Calculated properties

## Br/Ge(100)-(2×1) with Br-Ge-Ge-Br dimers, etch step (*Ge)2GeBr2 + HF(g) → (*Ge)GeBr2F + *GeH (HF breaking the Ge-Ge back bond; once the site has reacted with 1 Br2), in-plane cell area of 1.28 nm²
r2SCAN+rVV10 results
remark: includes the strain of a crowded layer; its k-points omit Γ, so the gap may be too wide
slab HOMO energy vs. vacuum before the reaction step: -5.97 eV
vacuum-aligned LUMO level of the starting slab: -4.90 eV

## Si(110) surface with each topmost Si atom bonded to one H atom, etch step (*Si)(*SiH)SiH2 + H(g) → (*SiH)SiH3 + *Si• (H• breaking the Si-Si back bond; once the site has reacted with 1 H2), in-plane cell area of 1.25 nm²
r2SCAN+rVV10 results
remark: its k-points omit Γ, so the gap may be too wide
slab HOMO energy vs. vacuum before the reaction step: -5.32 eV
vacuum-aligned LUMO level of the starting slab: -3.25 eV

## α-cristobalite SiO2(101) with 4.9 single silanols per nm², reaction O-InMe2* + O → O-InMe(CH2)* + OH (hydrogen abstraction by a radical; following O-H* + InMe3 → O-InMe2* + CH4; the grafted In is bonded to one O and one OH of the surface), 1.63 nm² cell
r2SCAN+rVV10 results
ε_HOMO of the product slab relative to the vacuum level after removal of any volatile product: -6.52 eV
slab ε_LUMO referenced to the vacuum level (after the step, any evolved gas removed): -3.47 eV
Δμz per cell (z outward, surface after the step minus surface before, any gaseous product removed): 0.05 e Å

## bare β-Si3N4(0001), etch step CH2F2(g) → CH2F (on 1 N) + F (on 1 Si) (CH2F2 breaking its C-F bond), 1.50 nm² cell
r2SCAN+rVV10 results
remark: the surface is metastable, as it has a lower form
slab HOMO energy vs. vacuum before the reaction step: -6.21 eV
vacuum-aligned LUMO level of the starting slab: -3.33 eV
transition-state shift in the cell's outward dipole moment, referenced to the surface before the step: 0.42 e Å

## AlN(10-10) surface with one NH2 bonded to each topmost Al atom and one H to each topmost N atom, reaction N-H* + BCl3 → N-BCl2* + HCl (first ligand exchange), simulation cell of area 0.93 nm²
r2SCAN+rVV10 results
slab HOMO energy vs. vacuum before reaction: -5.28 eV
E_LUMO − E_vac of the slab before reaction: -1.14 eV
ε_HOMO of the product slab relative to the vacuum level after removal of any volatile product: -5.98 eV
slab ε_LUMO referenced to the vacuum level (after the step, any evolved gas removed): -1.88 eV

## hydroxylated monoclinic HfO2(-111) with 2.3×10¹⁴ terminal and 2.3×10¹⁴ bridging OH/cm², cell area 1.31 nm²
HSE06//r2SCAN+rVV10 results
E_VBM − E_vac of the slab: -7.74 eV
LUMO level of the slab relative to vacuum: -1.76 eV

## fluorinated monoclinic ZrO2(-111), with 18.0 F per nm², etch step HCl(g) → Cl (on 1 Zr) + H (on 1 O) (HCl splitting its H-Cl bond, starting over Zr and O), in-plane cell area of 1.33 nm²
r2SCAN+rVV10 results
remark: the surface is metastable, as it has a lower form
slab HOMO energy vs. vacuum before the reaction step: -9.63 eV
vacuum-aligned LUMO level of the starting slab: -4.92 eV
shift in the cell's outward dipole moment in the adsorbed-product state, referenced to the surface before the step: -0.22 e Å

## amorphous Al2O3 with 7.2 OH/nm², inhibitor layer of aniline (bound by aniline + OH* → C6H6N* + H2O), 1.11 nm² slab cell, inhibitor loading 0.9 molecules/nm²
r2SCAN+rVV10 results
remark: one patch of a glass that a learned potential made; the slab has a lower form
highest occupied state of the slab referenced to the vacuum level: -4.78 eV
slab CBM vs. vacuum: -2.39 eV

## (2×1)-reconstructed Si(001) slab with the remaining surface sites capped by Cl atoms, reaction CH3* + H* → CH4(g) (recombinative desorption) at the two atoms of one dimer (Ge-CH3 and Ge-H), simulation cell of area 2.36 nm²
r2SCAN+rVV10 results
remark: its k-points omit Γ, so the gap may be too wide
slab HOMO energy vs. vacuum before reaction: -6.21 eV
E_LUMO − E_vac of the slab before reaction: -4.36 eV
ε_HOMO of the product slab relative to the vacuum level after removal of any volatile product: -6.20 eV

## fluorinated bixbyite In2O3 (111) surface, 3.4 bridging fluorine atoms per nm², after replacing 2.3 O per nm² by 2 F each, cell area 1.78 nm²
HSE06//r2SCAN+rVV10 results
remark: a rebuilt layer, which a real surface needn't reach
E_VBM − E_vac of the slab: -8.27 eV
LUMO level of the slab relative to vacuum: -5.46 eV

## initially clean anatase TiO2(101) after substitution of 2.6 O atoms per nm², each by 2 F, cell area 1.16 nm²
r2SCAN+rVV10 results
E_VBM − E_vac of the slab: -8.77 eV
LUMO level of the slab relative to vacuum: -6.02 eV

## amorphous-state AlOF, reconstructed surface, 1.39 nm² cell
r2SCAN+rVV10 results
remark: one site of one small amorphous model
E_VBM − E_vac of the slab: -8.21 eV
LUMO level of the slab relative to vacuum: -3.55 eV

## 4H-SiC(0001) with a single hydrogen atom chemisorbed on each first-layer Si atom, etch step (*C)3SiH + HF(g) → (*C)3SiF + H2(g) (HF replacing H), in-plane cell area of 0.98 nm²
r2SCAN+rVV10 results
remark: on the hexagonally stacked one of this polytype's two terraces
position of the slab's highest occupied electronic level after the step and loss of any gaseous product (vacuum level set to zero): -6.31 eV
position of the slab's lowest empty electronic level after the step and loss of any gaseous product (vacuum level set to zero): -3.49 eV
outward surface dipole change per cell from before to after the step, with any gas-phase product removed: -0.10 e Å